Calculations on a (110)-oriented surface of ZnMoNbTi [P4mm] (4.6 Å thin film) with r²SCAN yield a mean density of states in a window of roughly ±0.2 eV centred on EF of 0.928 states/eV per atom.
Calculations on the (010) surface of NiBi3 [Pnma] (8.2 Å film) with PBEsol yield a mean density of states in a window of roughly ±0.2 eV centred on EF of 0.440 states/eV per atom.
Calculations on a (110)-oriented surface of AlInScY [F-43m] (12.5 Å thin film) with v2-sregTM yield a mean density of states in a window of roughly ±0.2 eV centred on EF of 0.668 states/eV per atom.
With HSE06, we obtain for a (11-20) thin film of In2CuNi2 (around 8 Å in thickness, indices relative to the ordered structure's axes, outermost In exchanged for Ag) (remark: doubtful) a mean density of states in a window of roughly ±0.2 eV centred on EF of 0.323 states/eV per atom.
Calculations on a (111) thin film of Ga6FeY2 (around 15 Å in thickness, indices relative to the ordered structure's axes, outermost Ga exchanged for In) with r²SCAN yield a mean density of states in a window of roughly ±0.2 eV centred on EF of 0.329 states/eV per atom, a near-EF spin polarization of -23.63 % and a highest spin magnetic moment among all atomic sites of 2.603 Bohr magnetons.
With PBEsol, we obtain for a (11-20)-oriented surface of NiPd2Co2 [R3m] (7.8 Å thin film) a mean density of states in a window of roughly ±0.2 eV centred on EF of 1.277 states/eV per atom, a near-EF spin polarization of -64.56 % and a highest spin magnetic moment among all atomic sites of 1.999 Bohr magnetons.
With PBEsol, we obtain for Co2Fe [C2/m] a mean density of states in a window of roughly ±0.2 eV centred on EF of 0.918 states/eV per atom, a near-EF spin polarization of -66.67 % and a highest spin magnetic moment among all atomic sites of 2.643 Bohr magnetons.
With r²SCAN+rVV10, we obtain for a (11-20)-oriented surface of MoScC2 [P6_3/mmc] (4.7 Å thin film) a mean density of states in a window of roughly ±0.2 eV centred on EF of 0.498 states/eV per atom.
With SOGGA, we obtain for TaCoNiAl [F-43m] a mean density of states in a window of roughly ±0.2 eV centred on EF of 0.985 states/eV per atom and an average Fermi velocity of 2.216 10⁵ m/s.
Calculations on a (100)-oriented surface of Ir2Ca3B [C2/c] (4.5 Å thin film) with HSE06 yield a mean density of states in a window of roughly ±0.2 eV centred on EF of 0.351 states/eV per atom.
Calculations on a (110)-oriented surface of TaSi2C3 [Cmc2_1] (14.8 Å thin film) with r²SCAN+rVV10 yield a mean density of states in a window of roughly ±0.2 eV centred on EF of 0.302 states/eV per atom.
Calculations on a (101)-oriented surface of Sc6C2Bi3 [I4/mmm] (13.0 Å thin film) with PBEsol yield a mean density of states in a window of roughly ±0.2 eV centred on EF of 0.500 states/eV per atom.
Calculations on a (100)-oriented surface of Al3Rh7 [C2/m] (12.8 Å thin film) with r²SCAN-L yield a mean density of states in a window of roughly ±0.2 eV centred on EF of 0.993 states/eV per atom.
Calculations on a (11-20)-oriented surface of Au2Nb [P6/mmm] (11.6 Å thin film) with HLE17 (remark: doubtful: the run may have ended in a false, metastable or unconverged electronic or spin state) yield a mean density of states in a window of roughly ±0.2 eV centred on EF of 0.858 states/eV per atom.
Calculations on the (10-10) surface of Ta2NbP3 [R32] (8.2 Å film) with PBEsol (remark: doubtful: the average over energy may be far from the value at the Fermi level itself, and can even change the other way) yield a mean density of states in a window of roughly ±0.2 eV centred on EF of 0.477 states/eV per atom.
Calculations on a (010)-oriented surface of double perovskite IrZnLa2O6 (8.6 Å thin film) with vdW-DF-C09 yield a mean density of states in a window of roughly ±0.2 eV centred on EF of 0.433 states/eV per atom, a near-EF spin polarization of -68.38 % and a highest spin magnetic moment among all atomic sites of 0.552 Bohr magnetons.
With HSE06, we obtain for a (110)-oriented surface of GaNiFe2 [F-43m] (8.0 Å thin film) a mean density of states in a window of roughly ±0.2 eV centred on EF of 0.319 states/eV per atom, a near-EF spin polarization of -11.67 % and a highest spin magnetic moment among all atomic sites of 3.261 Bohr magnetons.
Calculations on a (11-20)-oriented surface of NiRh3Ru4 [P-6m2] (4.0 Å thin film) with r²SCAN yield a mean density of states in a window of roughly ±0.2 eV centred on EF of 1.075 states/eV per atom, a near-EF spin polarization of 4.60 % and a highest spin magnetic moment among all atomic sites of 0.995 Bohr magnetons.
Calculations on a (110)-oriented surface of GaAu2Zr [Fm-3m] (7.0 Å thin film) with TASK (remark: doubtful) yield a mean density of states in a window of roughly ±0.2 eV centred on EF of 0.549 states/eV per atom.
Calculations on a (10-10)-oriented surface of C14 Fe2Hf (12.6 Å thin film) with PBEsol yield a mean density of states in a window of roughly ±0.2 eV centred on EF of 1.050 states/eV per atom, a near-EF spin polarization of -9.81 % and a highest spin magnetic moment among all atomic sites of 2.085 Bohr magnetons.
With PBEsol, we obtain for a (100) thin film of Cu4Mg2Ca (around 13 Å in thickness, indices relative to the ordered structure's axes, outermost Cu exchanged for Co) a mean density of states in a window of roughly ±0.2 eV centred on EF of 0.643 states/eV per atom, a near-EF spin polarization of -36.29 % and a highest spin magnetic moment among all atomic sites of 1.634 Bohr magnetons.
With SG4, we obtain for an ultrathin sheet of ReW2S4Se2 [Cm] (2-layer) a mean density of states in a window of roughly ±0.2 eV centred on EF of 0.551 states/eV per atom.
With r²SCAN+D3(BJ), we obtain for an ultrathin sheet of NbTaCSe2 [P3m1] (2-layer) (remark: doubtful) a mean density of states in a window of roughly ±0.2 eV centred on EF of 0.226 states/eV per atom.
Calculations on WSc [P4/nmm] with r²SCAN yield a mean density of states in a window of roughly ±0.2 eV centred on EF of 0.765 states/eV per atom and an average Fermi velocity of 3.320 10⁵ m/s.
With r²SCAN+SOC, we obtain for the (10-10) surface of Sc4PtCu2Ga [R-3m] (6.6 Å film) a mean density of states in a window of roughly ±0.2 eV centred on EF of 0.641 states/eV per atom.
Calculations on Y2ZnSn [P21/m] with PBEsol yield a mean density of states in a window of roughly ±0.2 eV centred on EF of 1.061 states/eV per atom, an arithmetic mean of the Voigt and Reuss shear moduli of 35.78 GPa, a Young's modulus (Voigt–Reuss–Hill average) of 91.36 GPa, a VRH Poisson's ratio of 0.277, a polycrystalline longitudinal elastic wave velocity vl of 4.379 km s⁻¹ and a transverse wave speed cT in a polycrystalline solid of 2.433 km s⁻¹.
Calculations on a (110)-oriented surface of Sn4CdSe5 [I4/mmm] (11.8 Å thin film) with PBEsol yield a mean density of states in a window of roughly ±0.2 eV centred on EF of 0.024 states/eV per atom.
With r²SCAN+SOC, we obtain for NbPtCu [P-6m2] a mean density of states in a window of roughly ±0.2 eV centred on EF of 0.630 states/eV per atom and an average Fermi velocity of 5.194 10⁵ m/s.
With HSE12s, we obtain for a (110)-oriented surface of IrVNbTi [F-43m] (13.1 Å thin film) a mean density of states in a window of roughly ±0.2 eV centred on EF of 0.643 states/eV per atom.
With PBEsol, we obtain for a (100)-oriented surface of Ga3Ni2Ca2 [C2/m] (4.5 Å thin film) a mean density of states in a window of roughly ±0.2 eV centred on EF of 0.696 states/eV per atom.
With PBEsol, we obtain for a (100) thin film of ScY4Sb5 (approximately 14 Å thick, {310} in cubic notation) a mean density of states in a window of roughly ±0.2 eV centred on EF of 0.181 states/eV per atom.
With SOGGA, we obtain for Zr6CN2 [P-31m] a mean density of states in a window of roughly ±0.2 eV centred on EF of 1.021 states/eV per atom.